DFT results

Sc2SiTe(10-10) slab (R-3m, No. 166), 3.4 Å slab | r²SCAN+SOC | electron work function: 4.2 eV
francium niobium fluoride FrNbF6 (R-3, No. 148) | TM (remark: doubtful: it includes the strain energy of another functional's geometry) | ΔH_f: -3.2 eV per atom
Hf-Zr-Pd-In compound HfZrPd4In2 (P-6m2, No. 187), neutral palladium vacancy (next to 3 Hf, 3 In, 4 Pd and 1 Zr), 32-atom supercell, elemental reference states | vdW-DF3-opt1 (remark: doubtful: it includes the strain energy of another functional's geometry) | defect formation enthalpy ΔH_f: 1.2 eV
ZrSeTe (C2/m, No. 12) | LDA | electronic density of states near the Fermi level (within about 0.2 eV): 0.157 states/eV per atom
Sn2GeS3Se3 (P3m1, No. 156), neutral germanium-on-tin antisite (site 2 of 2), 36-atom simulation cell | MS-PBEl | calculated widest gap in the density of states around E_F: 0.407 eV | calculated E_LUMO − E_HOMO: 0.407 eV
Nb-Cr compound Nb2Cr (I4/mmm, No. 139), neutral hydrogen interstitial, 27-atom simulation cell, Cr-rich chemical potentials | MACE-MPA-0 (machine-learned potential) | defect formation enthalpy ΔH_f: -0.2 eV
AgInSe2 (R-3m) | r2SCAN | a-axis length: 3.965 angstrom | c: 19.89 angstrom | density: 7.003 g/cm3 | avg. NN distance r_NN: 2.806 angstrom | shortest interatomic distance: 2.786 angstrom [observed: a = 3.947, c = 19.884 Å (α-NaFeO2 type, 300 K, high-pressure phase, metastable at 1 bar); AgInSe2 (chalcopyrite, I-42d): density 5.8 g/cm³]
Re3HfS4Te4 (R3m, No. 160) | TM | electronic density of states near the Fermi level (within about 0.4 eV): 0.451 states/eV per atom